Computed values

At the PBEsol level, the magnesium cadmium zinc sulfide MgCdZn₂S₄ in P3m1 shows a lattice constant a of 3.915 Å, a lattice constant c of 12.89 Å, a density of 3.839 g/cm³, a mean distance to the nearest neighbour of 2.363 Å and a mean distance from S to its 4 nearest neighbours of 2.406 Å. According to PBE, a Br-on-Se substitution in a sheet of Ga₂SeS (1 of 8 replaced) (remark: doubtful: the k-mesh, or the interpolation on it, may be too coarse) has a lattice constant a of 3.752 Å, a lattice constant b of 6.543 Å, a mean distance from the doped site to its 3 nearest neighbours of 2.685 Å and a change in area per atom of 1.893 %.